Computed values

According to r2SCAN, intermetallic Ba2Rh2Zn3 in #12 has a permittivity at 633 nm (ε1) of -2.1 and a permittivity at 633 nm (ε2) of 15.